one Ne atom on free-standing monolayer 1H-MoS2 with O in place of one S of the upper face, at the penetration transition state
functional: HSE06-D3(BJ) on r2SCAN+rVV10 geometries
remark: bonds of the sheet break open; new bonds form within the sheet
net spin magnetisation: 2 μB
calculated Γ–Γ electronic gap with 81 membrane atoms per supercell: 0.96 eV

amorphous HfO2 film on amorphous Al2O3, O atom (bonded to 2 Al at 1.85 to 2.04 Å and 1 Hf at 2.19 Å; 2.3 Å from the defect's centre; 1.2 Å into the amorphous Al2O3 from the interface) at an O vacancy (charge +2; 0.5 Å into the amorphous Al2O3 from the interface) in a stack
functional: PBEsol ΔSCF on HSE06 geometries
remark: atoms' shifts narrowly missed their lab check; one small model of the interface; includes a wider rearrangement of the stack; the band offset between the layers probably has the wrong sign
O 1s binding energy shift relative to the average inside the defect-free amorphous HfO2: 1.67 eV
ΔE_init(O 1s) relative to the mean binding energy inside defect-free a-HfO2: 1.39 eV
final-state shift ΔE_FS(O 1s) vs. the mean line inside a-HfO2 without the defect: 0.28 eV

antipolar orthorhombic (Pbca) HfO2 with Ce on 12.5% of the cation sites, with the dopants filling adjacent cation planes in turn, normal to the polar phase's c axis, Hf28Ce4O64 periodic cell, no epitaxial constraint, relaxed lattice
functional: r2SCAN+rVV10
Ce effective coordination number: 6.8
mean interatomic distance from Ce to its bonded neighbors: 2.266 angstrom
Hf effective coordination number: 6.8
mean interatomic distance from Hf to its bonded neighbors: 2.139 angstrom
O effective coordination number: 3.4
mean interatomic distance from O to its bonded neighbors: 2.148 angstrom

am-InGaZnO4, H atom (of a hydroxyl; nearest O at 1.000 and 1.76 Å; its O has Ga at 1.87 Å (which has 4 O), Zn at 2.09 Å (4 O), Zn at 2.09 Å (4 O)) at interstitial H (charge +1; as a hydroxyl; nearest metals Ga at 2.5 Å, Zn at 2.5 Å, Zn at 2.5 Å, Zn at 2.6 Å and Ga at 3.0 Å)
functional: LAK on r2SCAN geometries
remark: such values missed their lab check, which had only other elements; a learned potential made the glass
²H quadrupolar coupling constant (C_Q): 0.193 MHz
electric-field-gradient (EFG) asymmetry η: 0.03

Si-terminated (021) surface of C49-TiSi2 containing one Al-on-Ti point defect at a depth of 4.2 Å, axes a < c < b
functional: rev-vdW-DF2
remark: this method missed its lab check on pure metals; the real surface would probably be partly covered by its own adatoms; reference state: metastable, as a structure with a displaced host atom lies lower
energy of the impurity at this site relative to the same kind of site 4.5 Å deep (negative means more stable here): 0.06 eV

α-cristobalite SiO2(101) with 4.9 single silanols per nm², etch step (*O)3Si(CH3) + HF(g) → (*O)3SiF + CH4(g) (HF replacing CH3), 1.63 nm² cell
functional: RPBE//r2SCAN+rVV10
remark: not checked against measurements
adsorption energy ΔE_ads of the unreacted species (more negative = more strongly bound): -0.30 eV
ΔE (separated reactants → separated products): -1.42 eV
reaction energy from separated reactants to separated products at the most favorable site found: -1.49 eV
ΔE_rxn from isolated reactants to adsorbed products (before desorption): -1.37 eV
energy required to desorb the volatile reaction product: -0.05 eV

cyclo[CCHCH(O)CHCHCH]* + O* → cyclo[CCCH(O)CHCHCH]* + OH* on Mo(110)
functional: optB88-vdW//rev-vdW-DF2
remark: not checked against measurements
ΔE_rxn (species adsorbed separately): 1.07 eV

the aqueous oxidation of the In-N bond of In(OH)2(H2O)-NH2 (a cluster model of InN) by H2O2, 3 further explicit waters, etchant at 1 mol/L, multistep oxidation
functional: ωB97M-V/C-PCM//B3LYP-D4
remark: this method missed its lab check; the change with temperature is unreliable; probably too high, as this functional overestimates saddles with a long O-O bond; the metal has fewer neighbors than in many solids, so may react far more easily than its film; the metal may hold too few waters; ωB97M-V's barriers on metals are below measured ones
log10 k (Eyring, per bond, k in s⁻¹, 80 °C, 1 M etchant): -8.7

2H-moly disulfide, Pb_Mo center
functional: r2SCAN+rVV10
remark: the spin is unsure
number of unpaired electrons per defect of charge -1: 1
number of unpaired electrons per defect of charge -2: 0.0
local magnetic moment on the Pb atom in charge state -1, within its PAW sphere: 0.02 μB

an extra Zn atom in organosilicate glass (SiCOH) with one methyl group to three Si, charge 0, mean over cells' lowest sites
functional: DFT-r2SCAN
remark: the glass is a bond-switching model
net atomic charge of Zn from Bader analysis: 0.07 e
M_tot: 0 μB

acid dissociation [VO2(OH)2]⁻ ⇌ [VO3(OH)]²⁻ + H⁺ in aqueous solution
functional: PBE0-D3(BJ)/SMD//B3LYP-D4 with 12 explicit outer waters
remark: the same calculation in ωB97M-V/SMD missed its lab check; the method's mean absolute error on like measurements is 2.2 log units
acid dissociation constant (pKa) at 25 °C: 7.2

cobalt monoaluminide (Pm-3m), [001](110) slip, in-plane biaxial strain of −2% (negative = compressive)
functional: DFT-r2SCAN
modulus of the Burgers vector for this slip: 2.767 angstrom

H⁺ fragment ion production via e⁻ + IrH3 → IrH2 + H⁺ + 2e⁻ in the gas phase
functional: CCSD(T)//ωB97X-D3(BJ)
remark: not checked against measurements
thermochemical onset at 0 K: 16.82 eV

Ir(cyclo[C(CHCH3)CHCHCHCH])(chd)* → Ir(chd)* + cyclo[C(CHCH3)CHCHCHCH]* on Ir(211), chd: 1,3-cyclohexadiene
functional: optB88-vdW//rev-vdW-DF2
remark: this method puts whole depositions too far uphill
ΔE_rxn (species adsorbed separately): -0.63 eV

clean RuAl(110), surface Ru atom (bonded to 6 Al and 4 Ru, and to O of the adsorbate; 0.1 Å above the adsorbate-free surface's top heavy atom) beside intact adsorbed CO2, adsorbed at an areal density of 1.00/nm²
functional: r2SCAN+rVV10
smallest bond length d(Ru–Al): 2.57 angstrom
distance from Ru to its farthest bonded Al neighbor: 2.66 angstrom
min. Ru-Ru bond distance: 2.96 angstrom
longest Ru–Ru bond length: 3.05 angstrom
Ru–O bond length to the adsorbate: 2.18 angstrom

the gas-phase reaction Ir(iPr-amd)(CO)2 → Ir(iPr-amd)(CO) + CO, iPr-amd: N,N'-diisopropylacetamidinato
functional: ωB97M(2)//PBE0-D3(BJ)
remark: not checked against measurements
bond dissociation energy at 298 K (as an enthalpy): 283.6 kJ/mol

gallium mononitride (P6_3mc), scandium on a gallium site at an I1-type (0001) stacking fault, net charge 0 e
functional: PBEsol on r2SCAN geometries
remark: not checked against measurements
segregation energy at the site closest to the fault plane (negative = bound): 0.014 eV
E_seg at the most stable site near the fault, negative for binding: 0.003 eV

fluorinated wurtzite ZnO(10-10), with 11.9 F per nm², ligand transfer F* + TiCl4 → Cl* + TiFCl3, which hands Cl to a top Zn atom (originally bonded to 4 F and 1 O), 1.34 nm² cell
functional: RPBE//r2SCAN+rVV10
remark: not checked against measurements; includes a rearrangement after desorption; the surface is metastable, as it has a lower form
reaction energy of the product desorption step: -1.71 eV

rupture of the Si–N linkage of SiF3–NHSiH3 (a molecular model of silicon nitride) by HF and H3O⁺ acting together in water, 3 extra explicit H2O, [preassociated etchant] = 1 M, associative mechanism
functional: LC-ωPBE-D3(BJ)/SMD//B3LYP-D4
remark: this method missed its lab check; no saddle was found, so a constrained structure stands in for it
G(TS3, Si-N breaking) − ΣG(isolated reactants) at 25 °C: 18.5 kJ/mol

(100) 180° DW in polar Pca21-phase Hf0.5Zr0.5O2, with the tetragonal pattern reversed and the polar layers in register, cations ordered in planes that alternate along b
functional: r2SCAN+rVV10
remark: not checked against measurements
γ_DW: 235.6 mJ/m²
energy barrier for rigid translation of the entire wall by one step, O crossing the cation plane: 55.6 mJ/m²
field that removes the barrier for the whole wall to move at 0 K (with oxygen crossing the cation plane): 2.9 MV/cm
polarisation change across the domain wall, with oxygen crossing the cation plane: 134.1 μC/cm2
expansion normal to the domain wall: -6 pm

MgO:Sr (rock salt, 4 Sr_Mg in 16 f.u.), a single stress-free quasirandom cell with Cm symmetry, pseudocubic lattice constants a ≤ b ≤ c
functional: DFT-PBEsol
remark: not checked against measurements; its symmetry isn't settled
lattice parameter along the a axis: 4.467 angstrom
unit-cell dimension b: 4.467 angstrom
c-axis length: 4.558 angstrom
V/f.u.: 22.74 Å3
largest departure of a unit-cell angle from 90°: 0.6 °

N at the coincidence interface of Ru(0001) with N-terminated wurtzite AlN(000-1), one solute per 0.76 nm² of interface, lattice-matched at 4:3 surface cells with a 30° twist, mismatch strain of 0.5% and 0.5% taken up by AlN
functional: RPBE
remark: not checked against measurements; an idealized interface, with no sites tried inside the AlN
minimum segregation energy over all sites, relative to an interstitial site in bulk Ru (negative if bound): -0.62 eV

the gas-phase reaction Ir(allyl)(CO)3 → Ir(CO)3 + allyl
functional: PBE0-D3(BJ)
min. d(Ir-C) to the dissociating ligand, reactant structure: 2.139 angstrom
upper end of the range of Ir–C distances to the leaving ligand in the optimized reactant structure: 2.202 angstrom
Wiberg-Mayer bond order to the leaving group (total): 1.22
Bader fragment charge of the leaving ligand before dissociation: -0.14 e
D_e to unrelaxed fragments: 436 kJ/mol

CF4 adsorbed on bare Co(0001), coverage 1.19 per nm², intact
functional: r2SCAN+rVV10
smallest interatomic distance between non-bonded adsorbate F and surface Co atoms: 3.24 angstrom
largest change in C-F bond length on adsorption: -0.002 angstrom